First-principles data

Crystal & Space group & Functional & Remark & Mixing enthalpy with respect to P4/mmm MnCo$_2$Ga$_3$ and P4/mmm MnCo$_2$In$_3$ [meV/atom] \\
\hline
Mn$_2$Co$_4$In$_5$Ga & I4/mmm & r2SCAN meta-GGA & doubtful & 20.40 \\